At the MS-PBEl level, Ga2AlN2P (space group P3m1) shows a density of states within about 0.4 eV of the Fermi energy of 0.056 states/eV per atom.

In experiments on unstrained Co3Si (phase not stated), the band gap is 0 eV (metallic, no gap). At the rSCAN level, Co3Si (space group P63/mmc) (+2% biaxial strain in the (10-10) plane) shows a calculated energy band gap of 0.0 eV.

According to DFT (PBEsol), Pt3S2SeOTe2 (space group Cm) has a vL (polycrystal) of 3.152 km s⁻¹, a transverse elastic wave velocity in the polycrystal of 1.849 km s⁻¹ and a θD^el of 227.2 K.

At the r2SCAN meta-GGA level, MgHgZnS3 (space group P3m1) shows a unit cell dimension a of 3.997 Å, a c lattice constant of 9.821 Å, a mass density of 4.723 g/cm3 and a mean distance to the closest neighbouring atom of 2.409 Å.